Calculated properties

Formula, Space group, System, Theory, Remark, Isotropic ⁵⁵Mn hyperfine coupling a [MHz], Axial ⁵⁵Mn hyperfine coupling b (A∥ = a + 2b) [MHz]
wurtzite GaN, P63mc, "Mn on Ga's site next to interstitial F, charge 0, spin 3/2, about Cs symmetry, nucleus: Mn with 1 F at 1.82 Å and 4 N at 1.92 to 2.02 Å, part of the defect and with the most spin", DD-PBE0 on HSE06 geometries, "transition-metal guests' couplings missed their lab check; the orbital term is left out, and may be large", -93.3, 19.9